We ran WC on the (100) surface of Y2Zn2Al [P4/mbm] (6.9 Å film) and found that its calculated band gap is 0.00 eV.
We ran r2SCAN on Se_S^{0} in MoNbSSe3 [Pmm2] (24-atom cell) and found that its D(E) averaged from about 0.4 eV below to about 0.4 eV above E_F is 0.451 states/eV per atom.
When SrGa2S4 (strontium thiogallate) [I422] is calculated with HSE06, the V/N is 23.7 Å³/atom.
We ran r2SCAN on B_P (site 1 of 3) in Co12P7Zr2 [P-6] (1 in 14) and found that its D(E) averaged from about 0.4 eV below to about 0.4 eV above E_F is 0.375 states/eV per atom, its net spin magnetisation per cell is 20.14 μ_B and its largest atomic spin magnetic moment is 1.492 μ_B.
We ran r²SCAN+D3(BJ) on a (110)-oriented surface of RhTi3Zn2 [P4mm] (6.6 Å film) and found that its surface energy is 2.34 J/m².
We ran r²SCAN+SOC on Co2Ga4Hf3 [P3] and found that its D(E) averaged from about 0.4 eV below to about 0.4 eV above E_F is 0.472 states/eV per atom.
When CdHgMg2Te8Zn4 [Amm2] is calculated with MS2 (remark: doubtful: it includes the strain energy of another functional's geometry), the excess enthalpy over a mechanical mixture of I-42m MgCdZn2Te4 and I-42m MgHgZn2Te4 is 0.067 meV per atom.
When AsHgP [R3m] is calculated with r2SCAN (remark: without LO-TO splitting), the highest optical phonon frequency at Γ is 427 cm⁻¹.